TaKO₃ (space group Pm3̄m), started as P4mm by RPA@r²SCAN (remark: doubtful: it includes the strain energy of another functional's geometry) → relative energy vs. the Pm3̄m polymorph -0.39 meV/atom
AuPd₃ (space group I4/mmm) by LAK → relative energy vs. the Pm3̄m polymorph 0.21 meV/atom
ordered Mg₀.₇₅Zn₀.₂₅O (space group P4/mmm) by r2SCAN → relative energy vs. the Pm3̄m polymorph 1.79 meV/atom